transition-state theory on optB88-vdW//r2SCAN+rVV10 run on clean W(110), reaction HfCp2Me2 → Hf(C5H5)2Me* + Me* (HfCp2Me2 = bis(cyclopentadienyl)dimethylhafnium), 1.13 nm² cell, gas at 10 Pa (remark: r2SCAN+rVV10 missed its lab check on sticking probabilities; the adsorbed molecule has a nearly broken bond) finished: Arrhenius activation energy referenced to the adsorbed state at 250 °C = 1.76 eV, log10(k/s⁻¹) from the adsorbed state at 250 °C = -3.6, log10 of the forward turnover frequency in s⁻¹ at 250 °C, neglecting the reverse reaction = -3.6
DFT-HSE06 run on monoclinic HfO2 (#14), fluorine-on-oxygen substitution next to an oxygen vacancy, on the O site with 4 Hf neighbours at a mean 2.20 Å and the O site with 3 Hf neighbours at a mean 2.08 Å, net spin 0 μB at charge -1 and 1 μB at charge -2 (remark: a lower electronic state was found; such values missed their lab check) finished: E_rel (q = -1, from the q = -2 geometry) = 0.78 eV, Huang–Rhys S of the final charge state -1 after a vertical transition at the geometry of charge state -2 = 23, energy of the effective phonon mode at charge -1, 1D configuration coordinate for the -1/-2 transition = 26 meV, energy of the effective phonon mode at charge -2, 1D configuration coordinate for the -1/-2 transition = 25 meV
DFT-PBEsol run on hydroxylated α-Al2O3(0001) surface with 15.3 bridging OH groups per nm², band of the O-H stretch of OH bonded to two Al (one mode per cell) at the reacting site after the step O-H* + SiH3(NSi2H6) → O-SiH3* + disilazane, 1.4 nm² cell (remark: not checked against measurements; the product may have lower forms; rough, from few k-points) finished: integrated IR absorption intensity per cell, summed over both in-plane polarisations = 140 km/mol
binary-encounter-Bethe (BEB) theory on Hartree-Fock orbitals with an ωB97M-V threshold run on gaseous As2H4, name: diarsane (remark: not checked against measurements) finished: peak total electron-impact ionisation cross-section = 9.79 Å², peak position of the electron-impact ionization cross section = 56 eV
CCSD(T)//ωB97X-D3(BJ) run on gas-phase dissociative electron attachment e⁻ + ZnHEt → ZnH⁻ + C2H5 (remark: not checked against measurements) finished: thermochemical onset at 0 K = 2.15 eV
ωB97M-V//ωB97X-D3(BJ) run on gas-phase dissociation CuCl(PMe3)⁺ → Cu(PMe3) + Cl⁺ (remark: not checked against measurements; the double hybrid and the other functionals disagree) finished: ΔE of dissociation at 0 K = 9.67 eV
transition-state theory on optB88-vdW//r2SCAN+rVV10 run on clean Ru(0001), reaction Ru(tmm)(CO)3 → Ru(tmm)(CO)2* + CO* (Ru(tmm)(CO)3 = tricarbonyl(trimethylenemethane)ruthenium), 1.01 nm² cell, gas at 10 Pa (remark: r2SCAN+rVV10 missed its lab check on sticking probabilities; an unconfirmed saddle; the adsorbed molecule has a nearly broken bond; with estimated vibrations) finished: log10(k/s⁻¹) from the adsorbed state at 250 °C = 11.9
transition-state theory on ωB97M(2)//PBE0-D3(BJ) run on gas-phase reaction PH2(OiPr) → PH2(OH) + propene (remark: not checked against measurements) finished: log10 of the high-pressure-limit unimolecular rate constant k∞ in s⁻¹ at 200 °C = -13.8, log10 of the high-pressure-limit unimolecular rate constant k∞ in s⁻¹ at 300 °C = -9.0, log10 of the high-pressure-limit unimolecular rate constant k∞ in s⁻¹ at 400 °C = -5.5
transition-state theory with Eckart tunneling on ωB97M-V//ωB97X-D3(BJ) run on reaction Ti(CH3)Cl3(g) + Si2H6(g) → Ti(SiH3)Cl3(g) + SiH3CH3(g) (remark: not checked against measurements; a lower saddle may exist) finished: base-10 logarithm of the limiting high-pressure rate constant k∞ in cm³ molecule⁻¹ s⁻¹ at 100 °C = -37.5, base-10 logarithm of the limiting high-pressure rate constant k∞ in cm³ molecule⁻¹ s⁻¹ at 200 °C = -32.8, base-10 logarithm of the limiting high-pressure rate constant k∞ in cm³ molecule⁻¹ s⁻¹ at 300 °C = -29.8, base-10 logarithm of the limiting high-pressure rate constant k∞ in cm³ molecule⁻¹ s⁻¹ at 400 °C = -27.6
LAK on r2SCAN geometries run on a-InGaZnO (In:Ga:Zn = 2:1:1), O atom (bonded to 2 In and 1 Ga; 2.97 Å from the defect) at an O vacancy holding one H (charge -1; as H on metal; the missing O was bonded to 1 In, 1 Ga and 1 Zn; nearest metals In at 2.2 Å, In at 2.6 Å, Ga at 3.3 Å, Zn at 3.6 Å and Ga at 3.8 Å) (remark: such values missed their lab check; a learned potential made the glass; it may ionize in a larger cell; metals trap two of the electrons, and in HSE06 such forms are almost never as stable as charge +1; includes a lasting rearrangement of the glass) finished: electric quadrupole coupling constant C_Q of the O-17 nucleus = 5.26 MHz
r2SCAN-D4//ωB97X-D3(BJ) run on gas-phase H2O⁺ formation via e⁻ + NiCl2(OH2) → NiCl2 + H2O⁺ + 2e⁻ (remark: not checked against measurements) finished: thermochemical onset at 0 K = 13.09 eV
transition-state theory on rev-vdW-DF2 on r2SCAN+rVV10 geometries run on amorphous SiBCN with 8 at.% H (Si28B24N54C8H10 model), one CO2 molecule (remark: not checked against measurements; the glass is a bond-switching model; for the intact gas, which may also react with the glass; may be too low, as a cell with no path isn't counted; uncertain by an order of magnitude or more; a real film may be far more permeable; in some cells the gas reacts beyond the saddle) finished: dilute-gas permeability at 200 °C (log10 of the value in mol/(m s Pa), median of 3 cells) = -26.3, dilute-gas permeability at 400 °C (log10 of the value in mol/(m s Pa), median of 3 cells) = -23.1
LAK on r2SCAN geometries run on amorphous InGaZnO4 (cooled at 3 K/ps), O atom (bonded to 1 In, 1 Ga and 2 Zn at 1.82 to 2.32 Å), defect-free, quenched sample 5 (remark: such values missed their lab check; a learned potential made the glass) finished: electric quadrupole coupling constant C_Q of the O-17 nucleus = 3.89 MHz
PBE0-D3(BJ) on r2SCAN+rVV10 geometries run on phosphosilicate glass (PSG) with P:Si = 1:8 (Si32P4O74 model), reaction Si-O + HF → Si-F + H-O of one molecule with one Si-O bond, at one 1.62 Å bond picked for a low transition state, with the attacked Si bonded to 4 O, and the leaving O to 2 Si at an angle of 132° to the bond (remark: barely checked against measurements; the glass is a bond-switching model; probably about 0.2 eV too low, to judge by coupled cluster on molecules) finished: TS energy (relative to the isolated molecule and bare glass) = 0.60 eV, Ea (from the molecule's lowest state next to the bond) = 1.14 eV
ωB97M-V//ωB97X-D3(BJ) run on gas-phase dissociation Mo(SiMe3)F5 → Mo(SiMe3)F4 + F (remark: not checked against measurements; the neutral has a lower form) finished: bond dissociation energy (BDE) at 0 K = 3.63 eV
DFT-r2SCAN run on near-interface oxygen vacancy in a-Al2O3/a-InGaZnO4, 2.4 Å into the amorphous InGaZnO4 from interface 1, total charge +2, reaction: H in the O vacancy + H on a nearby anion → the vacancy + H2 (remark: one path at one site in one model; the reactants have a lower arrangement; not checked against measurements) finished: energy barrier from the initial state to the transition state = 0.91 eV, energy difference between final and initial states, E_f − Ei = 0.71 eV
HSE06-D3(BJ)//r2SCAN+rVV10 run on (001)-oriented SnF4 surface, reaction Sn* + 4 F* + 2 Sn(acac)2(g) → Sn vacancy + SnF2(acac)2(g) + 2 SnF(acac)(g) at a top Sn atom (originally bonded to 6 F), 1.65 nm² cell (remark: r2SCAN+rVV10 missed its lab check on which materials etch) finished: ΔE_rxn per atom removed (overall reaction) = 2.65 eV
r2SCAN-D4//ωB97X-D3(BJ) run on bond scission in a free Mo(CO)(NO) molecule to form Mo(NO) and CO (remark: not checked against measurements; a ground state's spin is unsure) finished: bond dissociation energy (BDE) at 0 K = 1.44 eV
DFT-HSE06 run on O vacancy near an interface of the HfO2/SiO2/Si(001) stack, 1.1 Å into the amorphous HfO2 from interface 2, the first interface of SiO2 with HfO2, total charge 0, reaction: the O vacancy + H2 → 2 H on its cations (remark: one path at one site in one model; the H2 is bound to the site; not checked against measurements) finished: final-state energy, EFS, with the bare neutral site and H2 in the gas phase as the energy zero = -1.67 eV
r2SCAN + transition-state theory with r2SCAN vibrations run on Al vacancy on Al/Pt-terminated fluorite PtAl2(110), ideal cut (remark: this method missed its lab check on pure metals' adatoms; this ideal face wouldn't be stable in equilibrium) finished: log10[Dd (cm²/s)] across [-110] at T = 300 °C = -8.7, common logarithm of the surface mass-transport product δD (cm³/s) across [-110] in stoichiometric material at 100 °C = -33.9, common logarithm of the surface mass-transport product δD (cm³/s) across [-110] in stoichiometric material at 300 °C = -25.3, common logarithm of the surface mass-transport product δD (cm³/s) across [-110] in stoichiometric material at 400 °C = -22.9
optB88-vdW//rev-vdW-DF2 run on reaction Ir(Cp)* → Ir(cyclo[CCHCHCHCH])* + H* on Si-terminated IrSi(011) (axes b < a < c) (remark: the same calculation in rev-vdW-DF2 missed its lab check) finished: Ea from the adsorbed reactant = 1.59 eV
DFT-HSE06 run on SiO2 on Si0.75Ge0.25(001) strained to Si, Si dangling bond (backed by two Si and one Ge, a centre of the Pb family) near the interface, 0.9 Å into the Si0.75Ge0.25 from interface 1 (remark: one site in one model; this method missed its lab check) finished: A_iso(29Si) of the atom with the highest spin population, q = 0 = -293.4 MHz
DD-PBE0 on HSE06 geometries run on bixbyite In2O3 (Ia-3), Fe on In's site, charge +2, spin 3/2, on the In site with 6 O at a mean 2.18 Å, about S6 symmetry, nucleus: In with 6 O at 2.10 to 2.33 Å, 3.33 Å from the atom with the most spin, mean of 6 alike finished: net unpaired spin inside the atomic Voronoi polyhedron = 0.006 electrons
r2SCAN-D4//PBE0-D3(BJ) run on gas-phase reaction AlHBr2 → AlBr + HBr (remark: the same calculation in ωB97M-V missed its lab check on main-group barriers) finished: transition-state enthalpy relative to reactants at 298 K, one step = 250.1 kJ mol⁻¹
HSE06 on r2SCAN geometries run on a-InGaZnO (In:Ga:Zn = 2:2:1), O atom (bonded to 1 In, 1 Ga and 1 Zn; 3.74 Å from the defect) at interstitial H (charge -1; as a hydroxyl; nearest metals Ga at 2.3 Å, In at 2.7 Å, Ga at 2.9 Å, In at 2.9 Å and Ga at 2.9 Å) (remark: such values missed their lab check; a learned potential made the glass; metals trap two of the electrons, and in HSE06 such forms are almost never as stable as charge +1) finished: electric quadrupole coupling constant C_Q of the O-17 nucleus = 5.52 MHz
LAK on r2SCAN geometries run on amorphous InZnO_x (In/Zn = 2/1), O atom (bonded to 2 In and 2 Zn; 3.17 Å from the defect) at an O vacancy (charge +2; the missing O was bonded to 1 In and 3 Zn; nearest metals Zn at 2.0 Å, Zn at 2.0 Å, Zn at 2.3 Å, In at 2.7 Å and In at 3.3 Å) (remark: such values missed their lab check; a learned potential made the glass) finished: electric quadrupole coupling constant C_Q of the O-17 nucleus = 2.91 MHz
transition-state theory on rev-vdW-DF2 with r2SCAN+rVV10's prefactor run on isolated Ga adatom on the bare GaN(10-10) surface (remark: the same calculation in r2SCAN+rVV10 missed its lab check on barriers; the prefactor is assumed, and may be tenfold off) finished: k_hop per path along the easiest direction (T = 25 °C) = 8.3e+07 s⁻¹, k_hop per path along the easiest direction (T = 100 °C) = 7.1e+08 s⁻¹, k_hop per path along the easiest direction (T = 250 °C) = 8.3e+09 s⁻¹, k_hop per path along the easiest direction (T = 400 °C) = 3.2e+10 s⁻¹
r2SCAN + harmonic transition-state theory run on three-coordinated Si bonded to one Ge, one O and one Si near the interface of HfO2/SiO2 on Si0.75Ge0.25(001) biaxially strained to Si, 0.6 Å into the Si0.75Ge0.25 from interface 1, the upper (001) face of Si0.75Ge0.25 against SiO2, total charge -1, reaction: Si-H + H in a bond of the channel → bare Si + H2 (remark: one path at one site in one model; the bonds that change differ from those named; an end point may not be fully relaxed; more than one step, with one saddle converged; only H's modes are counted, with one too many at the saddle; no tunnelling; the same calculation in HSE06 missed its lab check) finished: KIE (kH/kD) of the forward reaction at 125 °C = 1.3, KIE (kH/kD) of the forward reaction at 400 °C = 1.1
DFT-HSE06 run on Si, substitutional nickel, net spin 0 μB at charge 0 and 1 μB at charge -1 (remark: the spin is unsure; such values missed their lab check) finished: free-to-bound emission linewidth at 0 K (electron capture in charge state 0) = 0.12 eV
rev-vdW-DF2 run on Al(C2H5)Cl* decomposition to AlCl* + C2H5* on an Al-terminated γ-TiAl(110) slab (remark: this method missed its lab check) finished: Ea from the adsorbed reactant = 0.37 eV
PBE0-D3(BJ)//ωB97X-D3(BJ) (ωB97X-V for some structures) run on intermediate of the gas-phase ligand exchange Ni(tmeda)Cl2 + BH3 → NiH(tmeda)Cl + BH2Cl, triplet, with both the old and the new bonds; tmeda: tetramethylethylenediamine (remark: not checked against measurements) finished: relative enthalpy ΔH at 298 K (isolated reactants taken as zero) = -96.9 kJ mol⁻¹
r2SCAN+rVV10 run on slab model of the monoclinic ZrO2 (111) surface (P21/c, free-standing, 5 cation layers), at -1.5% biaxial strain, bare (remark: the same calculation in HSE06 missed its lab check; the k-mesh can miss a band edge) finished: depth of the bulk valence band maximum below the average of the two surface vacuum levels = 7.37 eV